First-principles data

Task: estimate the LDA (VWN) result for trigonal NbTi2N3 (space group P-3m1) (-1.5% uniaxial strain along [0001]).
Answer: density of states within about 0.2 eV of the Fermi level 0.446 states/eV per atom

Q: What does PBE give for orthorhombic Sn2CuAuAg4 (space group Amm2) (on the lattice of Ni4AuCuSn2)?
A: The density of states within about 0.2 eV of the Fermi level is 0.226 states/eV per atom.

Task: estimate the PBEsol result for cubic NiCoRuHf (space group F-43m) (on the lattice of TiRuCoNi).
Answer: density of states within about 0.2 eV of the Fermi level 0.733 states/eV per atom, mean Fermi velocity 2.002 10⁵ m/s, spin polarisation near the Fermi level -51.01 % and largest spin moment on one atom 1.736 μB

Q: What does MS2 give for monoclinic Pd3PtGe4 (space group Pm) (-2% biaxial strain in the (001) plane)?
A: The density of states within about 0.2 eV of the Fermi level is 0.300 states/eV per atom.

Task: estimate the PBEsol result for Pt (platinum) (at 3 GPa).
Answer: density of states within about 0.2 eV of the Fermi level 1.740 states/eV per atom, mean Fermi velocity 4.435 10⁵ m/s, Drude plasma energy (mean over directions) 8.980 eV and resistivity times mean free path, ρλ (mean over directions) 3.423 10⁻¹⁶ Ω m²
As measured, Pt (fcc, Fm-3m) at ambient pressure has a plasma energy of 5.15 eV (optical).

Q: What does WC give for RuPdSi4 (space group R-3m)?
A: The density of states within about 0.2 eV of the Fermi level is 0.348 states/eV per atom.

Task: estimate the optB88-vdW result for hexagonal SbTaBi2F2 (space group P-6m2).
Answer: density of states within about 0.2 eV of the Fermi level 0.408 states/eV per atom

Task: estimate the PBE result for rhombohedral CuW (space group R-3m).
Answer: density of states within about 0.2 eV of the Fermi level 0.640 states/eV per atom and mean Fermi velocity 5.654 10⁵ m/s

Task: estimate the PBE+D3 result for trigonal Ge5Sn3 (space group P3m1) (-3% biaxial strain in the (11-20) plane, other dimensions held).
Answer: density of states within about 0.2 eV of the Fermi level 0.068 states/eV per atom, energy relative to the unstrained cell 20.44 meV/atom and mean in-plane stress, positive in tension -4.137 GPa

Q: What does SCAN give for trigonal Mo2HfN3 (space group P-3m1) (on the lattice of HfTa2N3)?
A: The density of states within about 0.2 eV of the Fermi level is 0.547 states/eV per atom.

Task: estimate the r2SCAN result for CeCuSn (space group P63mc) (on the lattice of CeAgSn).
Answer: density of states within about 0.2 eV of the Fermi level 1.832 states/eV per atom, spin polarisation near the Fermi level 95.34 % and largest spin moment on one atom 0.925 μB

Q: What does PW91 give for RhAl5 (space group Amm2) (+1.5% uniaxial strain along [010])?
A: The density of states within about 0.2 eV of the Fermi level is 0.385 states/eV per atom.

Q: What does PBE give for Na2CuNbO4 (space group P-6m2)?
A: The density of states within about 0.2 eV of the Fermi level is 0.216 states/eV per atom.

Task: estimate the PBEsol result for cubic NiMoSi (space group F-43m).
Answer: density of states within about 0.2 eV of the Fermi level 1.100 states/eV per atom, mean Fermi velocity 2.094 10⁵ m/s, spin polarisation near the Fermi level 18.44 %, shear modulus (Hill average) 45.43 GPa, Young's modulus (Hill average) 126.6 GPa and elastic constant C11 257.5 GPa

Task: estimate the r2SCAN result for hexagonal MgCd (space group P-6m2).
Answer: density of states within about 0.2 eV of the Fermi level 0.287 states/eV per atom

Task: estimate the r2SCAN result for C15 Co2Ti (remark: doubtful).
Answer: density of states within about 0.2 eV of the Fermi level 0.837 states/eV per atom, spin polarisation near the Fermi level -27.04 % and largest spin moment on one atom 1.460 μB

Q: What does PBEsol give for Ni3Cu4 (space group C2/m) (+1% uniaxial strain along [010]) (remark: doubtful)?
A: The density of states within about 0.2 eV of the Fermi level is 0.839 states/eV per atom and the spin polarisation near the Fermi level is -13.56 %.

Q: What does PBE give for a sheet of NbSSe (+1% biaxial strain in its plane)?
A: The density of states within about 0.2 eV of the Fermi level is 0.961 states/eV per atom, the energy relative to the unstrained cell is 2.604 meV/atom and the mean in-plane stress, positive in tension is 1.266 N/m.

Task: estimate the LDA result for Si5C4Ge (space group P3m1).
Answer: density of states within about 0.2 eV of the Fermi level 0.199 states/eV per atom

Task: estimate the PBEsol result for cubic Fe4ScLa (space group F-43m) (+3% uniaxial strain along [001], other dimensions held).
Answer: density of states within about 0.2 eV of the Fermi level 1.089 states/eV per atom, spin polarisation near the Fermi level -30.86 %, largest spin moment on one atom 2.022 μB and uniaxial stress, positive in tension 3.832 GPa

Q: What does WC give for tetragonal Nb2SrBaO6 (space group P4/mmm)?
A: The density of states within about 0.2 eV of the Fermi level is 0.259 states/eV per atom.

Q: What does PBE give for trigonal In2Au3 (space group P-3m1) (+1.2% biaxial strain in the (0001) plane)?
A: The density of states within about 0.2 eV of the Fermi level is 0.296 states/eV per atom, the energy relative to the unstrained cell is 2.725 meV/atom and the mean in-plane stress, positive in tension is 1.672 GPa.

Q: What does PBEsol give for orthorhombic V2Ti2Si3Ge (space group Pmm2)?
A: The density of states within about 0.2 eV of the Fermi level is 0.647 states/eV per atom.

Q: What does BLYP give for trigonal TiCaO2Te (space group P3m1) (+2.25% shear strain between [0001] and [1-100])?
A: The density of states within about 0.2 eV of the Fermi level is 0.232 states/eV per atom.